Formula  Symmetry  System  Functional  Formation energy [eV]
MnCsO6At  P312, trigonal  neutral V_O center, relative to the pure elements, supercell of 27 atoms  r2SCAN  0.53